crystal & space group & method & density [g/cm³] & energy above competing phases [meV/atom] & cohesive energy [eV/atom] \\
\hline
potassium hexafluoroplatinate(IV) & P$\bar{3}$m1 & DFT-r2SCAN & 4.88 & -73 & 3.79 \\